Calculated properties

Compound	Case	Theory	Remark	Result
H_i defect in amorphous In-Ga-Zn oxide, cation ratio In:Ga:Zn = 5:1:3	168-atom supercell, sample 4, EF at the CBM, referenced to ½H₂	r²SCAN	a learned potential made the glass; not checked against measurements; the trap may ionise in a larger cell; includes a lasting rearrangement of the glass	defect formation energy at the lowest-energy site (q = -1, OH beside two trapped electrons) 0.57 eV
interstitial H in amorphous In-Ga oxide (In:Ga = 1:2)	180-atom sample no. 2, Fermi level at the conduction band minimum, against ½H2	HISS	a learned potential made the glass; not checked against measurements	min. E_f over sites (charge state +1) -0.52 eV; lowest formation energy over sites at charge -1, considering only hydride configurations at -1 0.34 eV; defect formation energy at the lowest-energy site (q = -1, OH beside two trapped electrons) -0.55 eV
V_O in a-In-Ga-Zn-O (In:Ga:Zn = 3:2:1)	174-atom supercell, sample 2, EF at the CBM, referenced to ½O₂	HSE06	a learned potential made the glass; not checked against measurements; corrected for the glass's own relaxation	min. E_f over sites (charge state +2) 1.58 eV
H interstitial in amorphous Ga-Zn-O (Ga:Zn = 1:1)	averaged over samples, Fermi level at EC, chemical potential from ½H₂	HSE06	a learned potential made the glass; not checked against measurements	min. E_f over sites (charge state +1) -0.42 eV; lowest formation energy over sites at charge -1, considering only hydride configurations at -1 0.05 eV
O-site vacancy in the amorphous phase of Ga₂O₃	averaged over samples, Fermi level at EC, chemical potential from ½O₂	r²SCAN	a learned potential made the glass; not checked against measurements	min. E_f over sites (charge state +2) 3.19 eV; min. E_f over sites (charge state 0) 3.01 eV
O-site vacancy in a low-density amorphous InGaZnO₄ model (4.75 g/cm³)	168-atom supercell, sample 6, EF at the CBM, referenced to ½O₂	DD-PBE0	a learned potential made the glass; not checked against measurements	min. E_f over sites (charge state +2) 4.14 eV; min. E_f over sites (charge state 0) 2.55 eV
H interstitial in amorphous In-Ga-O (In:Ga = 3:1)	180-atom supercell, sample 1, EF at the CBM, referenced to ½H₂	HSE06	a learned potential made the glass; not checked against measurements; includes a lasting rearrangement of the glass	defect formation energy at the lowest-energy site (q = -1, OH beside two trapped electrons) -0.21 eV
V_O in a-In-Ga-Zn-O (In:Ga:Zn = 4:1:1)	174-atom supercell, sample 4, EF at the CBM, referenced to ½O₂	DD-PBE0	a learned potential made the glass; not checked against measurements; corrected for the glass's own relaxation	min. E_f over sites (charge state +2) 1.63 eV
H interstitial in amorphous Ga-Zn-O (Ga:Zn = 2:1)	168-atom supercell, sample 2, EF at the CBM, referenced to ½H₂	r²SCAN	a learned potential made the glass; not checked against measurements; includes a lasting rearrangement of the glass	defect formation energy at the lowest-energy site (q = -1, OH beside two trapped electrons) -0.40 eV
H interstitial in amorphous In-Zn-O (In:Zn = 2:1)	168-atom supercell, sample 4, EF at the CBM, referenced to ½H₂	HISS	a learned potential made the glass; not checked against measurements	min. E_f over sites (charge state +1) -1.30 eV; lowest formation energy over sites at charge -1, considering only hydride configurations at -1 0.25 eV; defect formation energy at the lowest-energy site (q = -1, OH beside two trapped electrons) -0.08 eV
H interstitial in amorphous In-Ga-O (In:Ga = 2:1)	180-atom supercell, sample 2, EF at the CBM, referenced to ½H₂	HSE06 (relaxed in HSE06)	a learned potential made the glass; not checked against measurements; includes a lasting rearrangement of the glass	defect formation energy at the lowest-energy site (q = -1, OH beside two trapped electrons) 0.59 eV
H_i defect in amorphous In-Ga-Zn oxide, cation ratio In:Ga:Zn = 10:1:1	177-atom supercell, sample 1, EF at the CBM, referenced to ½H₂	HSE06 (relaxed in HSE06)	a learned potential made the glass; not checked against measurements; includes a lasting rearrangement of the glass	defect formation energy at the lowest-energy site (q = -1, OH beside two trapped electrons) 0.30 eV
H_i defect in amorphous In-Ga-Zn oxide, cation ratio In:Ga:Zn = 3:1:2	168-atom supercell, sample 3, EF at the CBM, referenced to ½H₂	HSE06	a learned potential made the glass; not checked against measurements	min. E_f over sites (charge state +1) -1.28 eV; lowest formation energy over sites at charge -1, considering only hydride configurations at -1 0.78 eV
H interstitial in amorphous In-Zn-O (In:Zn = 1:3)	153-atom supercell, sample 3, EF at the CBM, referenced to ½H₂	r²SCAN	a learned potential made the glass; not checked against measurements	min. E_f over sites (charge state +1) -1.78 eV; lowest formation energy over sites at charge -1, considering only hydride configurations at -1 1.06 eV
H interstitial in amorphous In-Zn-O (In:Zn = 1:5)	150-atom supercell, sample 2, EF at the CBM, referenced to ½H₂	HISS	a learned potential made the glass; not checked against measurements	min. E_f over sites (charge state +1) -1.06 eV; lowest formation energy over sites at charge -1, considering only hydride configurations at -1 0.72 eV; defect formation energy at the lowest-energy site (q = -1, OH beside two trapped electrons) 0.84 eV
V_O in a-In-Ga-Zn-O (In:Ga:Zn = 1:2:1)	171-atom supercell, sample 8, EF at the CBM, referenced to ½O₂	DD-PBE0	a learned potential made the glass; not checked against measurements	min. E_f over sites (charge state 0) 2.58 eV